## a-Si3N4 surface model with 4.3 NH2 sites and 4.3 NH sites per nm², etch step (*N)3Si(OH) + H2O(g) + H2O(g) → (*N)2Si(OH)2 + *NH + H2O(g) (H2O breaking the Si-N back bond, with a second H2O as the proton's relay), at the Si atom initially bonded to one O (1.65 Å) and three N (1.73, 1.78, 1.79 Å), 1.78 Å bond cleaved, 1.16 nm² surface cell
r2SCAN+rVV10 results
remark: not checked against measurements; one patch of a glass that a learned potential made; one site of one small amorphous model; the surface is metastable, as it has a lower form
E_coads (both molecules before reaction, negative when bound): -1.46 eV
rxn energy (sep. reactants → sep. products, best site found): -1.72 eV